Simulation summary

With PBEsol, we obtain for PdNi4 in I4/mmm a N(E) within ~0.2 eV of E_F of 1.649 states/eV per atom, a spin polarization ratio near the Fermi energy of -76.67 %, a G_H of 94.11 GPa, a Hill Young's modulus E_H of 247.3 GPa, an elastic tensor component C11 of 361.2 GPa and an elastic tensor component C12 of 122.3 GPa.
With PBEsol, we obtain for tetragonal Hf4Zr3C2N5 in I4mm a compression modulus of 269 GPa.